DFT results

bare Co(0001), reaction CoCp2 → Co(C5H5)* + C5H5* (CoCp2 = bis(cyclopentadienyl)cobalt) at a full inhibitor layer of aniline (bound by aniline → C6H6N* + ½ H2; 2.0 per nm²), less one molecule per cell,, 1.47 nm² cell
functional: optB88-vdW//r²SCAN+rVV10
remark: not checked against measurements; from a constrained structure, not a true saddle
saddle-point energy relative to the isolated reactants: -0.41 eV
ΔE‡ (from the adsorbed state): 0.77 eV
shift of the transition-state energy by the inhibitor, inhibited less uninhibited surface, each at its best site: 0.42 eV